Calculated properties

BEEF-vdW on rev-vdW-DF2 geometries run on clean h-La2O3(0001) surface, ordered monolayer of the sulfonic acid C6H6O3S (R-SO3H → RSO3* + H*, R = phenyl, H* on a surface anion), molecules packed at 2.99 per nm², 2 to a cell (remark: this kind of calculation missed its lab check; such changes were mostly too negative; includes a rearrangement of the surface) finished: ΔWF upon coating (vacuum-level offset, band bending not included) = -1.58 eV
r²SCAN run on hafnon (HfSiO4), pair made of a fluorine substitutional on oxygen and a nitrogen substitutional on oxygen, ground-state configuration in each charge state (remark: the pair may not be bound; not checked against measurements) finished: minimum principal component of the elastic dipole tensor, charge state +2, Fermi level at the valence band maximum (positive for expansion) = -1.1 eV, elastic dipole tensor, middle principal component, q = +2, E_F at VBM, positive if the defect expands the lattice = 5.9 eV, maximum principal elastic dipole, charge +2, E_F − E_VBM = 0 (positive for expansion) = 12.3 eV
HSE run on GaN, pair made of an arsenic substitutional on nitrogen and a lithium substitutional on gallium, charge +1, spin 1/2, about C1 symmetry, nucleus: Ga with 3 N at 1.91 to 1.94 Å and 1 As at 2.46 Å, 2.46 Å from the atom with the most spin (remark: a lower, rearranged state exists; the isotropic part lacks core polarization) finished: ⁶⁹Ga isotropic hyperfine coupling = 38.7 MHz, ⁶⁹Ga anisotropic hyperfine parameter b (A∥ = a + 2b) = 17.4 MHz
optB88-vdW//rev-vdW-DF2 run on HCHO(ads) → CH2(ads) + O(ads) on Ru(0001) with 2.9 nm⁻² of preadsorbed trimethylenemethane, 1.02 nm² cell, tmm: trimethylenemethane (remark: the same calculation in rev-vdW-DF2 missed its lab check on clean surfaces' barriers; any barrier to entering the layer is left out) finished: saddle-point energy with respect to the gaseous reactant = 0.10 eV
HSE run on zinc-blende GaP (space group F-43m), Au on Ga's site, in its lowest form at each charge (remark: not checked against measurements) finished: defect relaxation volume in charge state -2 at E_F = E_VBM = 3.4 Å3, relaxation volume ΔV_rel of the -2 charge state, Fermi energy at the conduction band edge = 9.8 Å3, sensitivity of the defect formation energy to biaxial tensile strain in the (001) plane, charge state -2, electron chemical potential at the VBM = -21 meV/%, linear coefficient of E_f(ε) for uniaxial stress in the [110] direction, ε > 0 in tension, charge state -2, ε_F at the VBM = -10 meV/%
r2SCAN+rVV10 run on perovskite cell of 8 BaZrO3 units with co-substitution of 1 Zr by In and 1 O by F, most stable configuration found, stress-free, Pm symmetry, pseudocubic setting (a ≤ b ≤ c) (remark: this method missed its lab check; the cell is polar, so this may be a frozen ferroelectric's response; its symmetry isn't settled) finished: a-axis soft-mode frequency = 116 cm⁻¹, wavenumber of the soft transverse optical phonon polarised along b = 120 cm⁻¹, c-axis soft-mode frequency = 105 cm⁻¹, proportion of the ionic dielectric response along a arising from the soft phonon = 0.38, ratio of the soft-mode dielectric strength to the ionic permittivity along b = 0.29, soft-mode dielectric strength normalised to the sum over all polar phonons (E ∥ c) = 0.41
PBEsol ΔSCF on r2SCAN+rVV10 geometries run on bare Cu(100), Si atom (in ClH2Si; bonded to 2 H and Cl, and to 4 Cu of the surface) of the adsorbed product of the step SiH2Cl2 → SiH2Cl* + Cl*, coverage 0.99 per nm² (remark: not checked against measurements; the product may have lower forms) finished: vacuum-referenced Si 2p3/2 binding-energy shift (work function of the adsorbate-free surface added) vs. gas-phase SiH2Cl2 (Si bonded to 2 H and 2 Cl) = -3.52 eV
r2SCAN + T-matrix and Boltzmann transport run on ZnInGaO4 (space group R3m), antimony substitutional on zinc, ordered approximant, q = +2 defect with 1 unpaired e⁻, 1E20 defects/cc, free-carrier scattering not included (remark: this method missed its lab check on dopants that give free carriers; the defect's scattering is probably a little low; leaves out scattering by the defect's spin or reorientation; the real, disordered material conducts heat much less well) finished: ⟨τ_ph-def⁻¹⟩ at 0.5 THz = 0.58 ns⁻¹, ⟨τ_ph-def⁻¹⟩ at 1 THz = 23 ns⁻¹, ⟨τ_ph-def⁻¹⟩ at 1.5 THz = 340 ns⁻¹, ⟨τ_ph-def⁻¹⟩ at 2 THz = 160 ns⁻¹, ⟨τ_ph-def⁻¹⟩ at 3 THz = 68 ns⁻¹, ⟨τ_ph-def⁻¹⟩ at 4 THz = 75 ns⁻¹
PBEsol at r2SCAN's lattice run on CdTe, pair made of a phosphorus substitutional on tellurium and a hydrogen interstitial defect, charge 0, C3v symmetry, local vibrational mode: the 2nd highest of 4, a bend or wag of H across its bond to P, 2-fold degenerate (remark: the structure may be metastable in r2SCAN) finished: harmonic wavenumber for a supercell of 64 lattice sites with single-k-point sampling = 514 cm⁻¹
r²SCAN run on HfO2 (space group Pca21), Ta on Hf's site next to interstitial H, charge -1, C1 symmetry, local vibrational mode: the 2nd highest of 3 finished: mode kinetic energy fraction on the defect H = 0.97
PBEsol ΔSCF on r2SCAN+rVV10 geometries run on pristine (001) facet of C54-type TiSi2, surface Ti atom (bonded to 7 Si, and to F of the adsorbate; 0.1 Å above the adsorbate-free surface's top heavy atom) beside reacted SF4 (split into S (on Si and Ti), 3 × F (on Ti) and F (on Si and Ti)), coverage 0.64 × 10¹⁴ cm⁻² (remark: its lab check passed, but had no case like this; the thin slab distorts; the surface is metastable, as it has a lower form; other products may be lower) finished: Ti 2p3/2 relative binding energy (substrate line set to zero) = 1.09 eV
HSE run on α-Al2O3 (space group R-3c), osmium substitutional on aluminum, ground-state configuration in each charge state (remark: the supercell may bias an open shell's anisotropy; not checked against measurements) finished: minimum principal component of the elastic dipole tensor for q = 0 (positive = expansive) = 11.8 eV, middle principal value of the elastic dipole tensor P_ij at q = 0 (positive = expands the crystal) = 12.2 eV, maximum eigenvalue of the elastic dipole tensor P_ij for q = 0 (positive = expansive) = 12.2 eV